Computed values

intermetallic BaCaPdAg in C2, no. 5 by PET-OMat-S (machine-learned potential) -> G_Hill 13.87 GPa, isotropic Young's modulus in the Voigt–Reuss–Hill (VRH) scheme 35.95 GPa, Poisson's ratio (Voigt–Reuss–Hill average) 0.296, vL (polycrystal) 2.972 km s⁻¹, transverse acoustic velocity vT in polycrystalline form 1.600 km s⁻¹, ΘD (elastic) 171.1 K
ordered ScHf2.5Zr0.5N4 in I4/mmm, no. 139 by PBEsol -> electronic density of states near the Fermi level (within about 0.4 eV) 0.282 states/eV per atom, mixing enthalpy with respect to Pm-3m ScZr3N4 and Pm-3m ScHf3N4 -1.942 meV atom⁻¹
intermetallic TiVRuSn in F-43m, no. 216, Mn replacing Ru, on 1 of 8 sublattice sites by PBEsol -> a-axis lattice constant 6.275 Å, average nearest-neighbor distance at the 8-coordinate dopant site 2.688 Å, change in average atomic volume -0.591 %
tetragonal Pt3Al in P4/mbm, no. 127, Sc replacing Al, on 1 of 8 sublattice sites by vdW-DF-cx -> electronic density of states near the Fermi level (within about 0.4 eV) 0.581 states/eV per atom
calcium rhodium nitride (CaRhN) in P42/mmc, no. 131, Ir replacing Rh, on 1 of 8 sublattice sites by r²SCAN -> a-axis lattice constant 3.730 Å, unit cell dimension c 7.004 Å, average nearest-neighbor distance at the 2-coordinate dopant site 1.838 Å, change in average atomic volume 0.327 %
vanadium phosphide (V3P) in I-4, no. 82 by r²SCAN -> calculated energy gap 0.0 eV
copper aluminum germanide (Cu6AlGe) in P4/mmm, no. 123 by PET-OMAD-S (machine-learned potential) -> mixing enthalpy with respect to Pm-3m Cu3Ge and Pm-3m Cu3Al -0.830 meV atom⁻¹
bismuth pyrotitanate (Bi2Ti2O7) in C2/m, no. 12 by r²SCAN -> average volume per atom 15 Å³/atom
scandium indium aluminum nitride (ScInAlN3) in C2/c, no. 15, (010) facet, t_film = 9.3 Å by TM -> workfunction 4.9 eV
intermetallic Ta4In in C2/m, no. 12, (100) facet, t_film = 6.8 Å by PBEsol (remark: doubtful: the cells may differ in a second way, such as a distortion that only some of them made, so their differences needn't come from the stated change) -> workfunction 3.9 eV
intermetallic Y3Co2Sn3 in C2/m, no. 12, (010) facet, t_film = 6.5 Å by HSE12s (remark: doubtful: it includes the strain energy of another functional's geometry) -> surface energy γ 1.6 J/m2
intermetallic Nb8Fe in Fmmm, no. 69, (010) facet, t_film = 9.7 Å by r²SCAN -> workfunction 3.9 eV
Sc2IrAl in P4/mmm, (110) surface, 4.7 Å film by PBEsol -> electronic density of states near the Fermi level (within about 0.2 eV) 0.889 states/eV per atom
cesium molybdenum arsenide (Cs2Mo3As3) in P-6m2, no. 187 by BEEF-vdW -> electronic density of states near the Fermi level (within about 0.4 eV) 0.564 states/eV per atom
zirconium tantalum molybdenum sulfide (ZrTaMo2S8) in Pmm2, no. 25, W replacing Mo (site 1 of 2), on 1 of 4 sublattice sites by rVV10 -> electronic density of states near the Fermi level (within about 0.4 eV) 0.546 states/eV per atom
intermetallic Sc4Ru3In in P4/mmm, no. 123, Zr replacing Sc, on 1 of 16 sublattice sites by r2SCAN+SOC (remark: doubtful: it includes the strain energy of another functional's geometry) -> ΔE_sub -0.1 eV